Q: What does transition-state theory on rev-vdW-DF2//r²SCAN+rVV10 give for the reaction C5H7O2* + H2O → Hacac + OH* at a full inhibitor layer of acetylacetone (enol) (bound by Hacac → C5H7O2* + ½ H2; 2.7 per nm²) on W (110), bare (1.48 nm² supercell, gas pressure 10 Pa) (remark: r2SCAN+rVV10 missed its lab check on layers' densities and losses; the loss may only thin the layer)?
A: The log₁₀ of the net reaction rate per surface site (s⁻¹) at 150 °C, side reactions ignored is -17.1, the log₁₀ of the net reaction rate per surface site (s⁻¹) at 250 °C, side reactions ignored is -12.2, the log₁₀ of the net reaction rate per surface site (s⁻¹) at 350 °C, side reactions ignored is -8.8 and the log₁₀ of the net reaction rate per surface site (s⁻¹) at 450 °C, side reactions ignored is -6.4.

Task: estimate the transition-state theory on optB88-vdW//r²SCAN+rVV10 result for the reaction [C5H7O2]* + MoO2Cl2 → Cl* + [C5H7O2]MoO2Cl* at a full inhibitor layer of acetylacetone (enol) (bound by Hacac → C5H7O2* + ½ H2; 2.7 per nm²) on Cu (111), bare (1.48 nm² supercell, gas pressure 10 Pa) (remark: not checked against measurements; the adsorbed precursor is ionized, so this holds only at about one per cell; the product can fall back, so it assumes a further step that takes 1 s; with estimated vibrations).
Answer: log₁₀ of the net reaction rate per surface site (s⁻¹) at 250 °C, side reactions ignored -4.1, log₁₀ of the net reaction rate per surface site (s⁻¹) at 400 °C, side reactions ignored -6.1 and log₁₀ of the net reaction rate per surface site (s⁻¹) at 550 °C, side reactions ignored -7.3

Q: What does transition-state theory on ωB97M-V//r²SCAN+rVV10 give for the reaction O-H* + Ru(tmm)(CO)3 → O-Ru(CO)3(tmm·H)* (Ru(tmm)(CO)3 = tricarbonyl(trimethylenemethane)ruthenium) at a full inhibitor layer of tris(dimethylamino)(methyl)silane (bound by SiMe(NMe2)3 + H* → SiC5H15N2* + C2H7N; 1.4 per nm²), less one molecule per cell, on non-crystalline SiO2 with 4.1 surface OH groups per square nanometer (1.45 nm² supercell, gas pressure 10 Pa) (remark: not checked against measurements; one patch of a glass that a learned potential made; the product can fall back, so it assumes a further step that takes 1 s; the slab has a lower form; with estimated vibrations)?
A: The log₁₀ of the net reaction rate per surface site (s⁻¹) at 150 °C, side reactions ignored is -4.7, the log₁₀ of the net reaction rate per surface site (s⁻¹) at 250 °C, side reactions ignored is -4.1 and the log₁₀ of the net reaction rate per surface site (s⁻¹) at 350 °C, side reactions ignored is -4.3.

Q: What does transition-state theory on rev-vdW-DF2//r²SCAN+rVV10 give for the reaction Ru(tmm)(CO)3 → C7H5O3Ru* + H* (by C-H scission; Ru(tmm)(CO)3 = tricarbonyl(trimethylenemethane)ruthenium) at a full inhibitor layer of acetylacetone (enol) (bound by Hacac → C5H7O2* + ½ H2; 2.5 per nm²) on Ru (0001), bare (1.57 nm² supercell, gas pressure 10 Pa) (remark: not checked against measurements; assumes that the H is carried off; with estimated vibrations)?
A: The log₁₀ of the net reaction rate per surface site (s⁻¹) at 150 °C, side reactions ignored is -17.4, the log₁₀ of the net reaction rate per surface site (s⁻¹) at 250 °C, side reactions ignored is -14.3 and the log₁₀ of the net reaction rate per surface site (s⁻¹) at 350 °C, side reactions ignored is -12.2.